Computed values

Sr2CeO4 [Pbam] | r2SCAN+rVV10 | B0: 107 GPa
LuTiO3Br [C2/m] | HSE06, of the electrons alone, at long wavelengths | birefringence: 0.102 | index of refraction (n): 2.073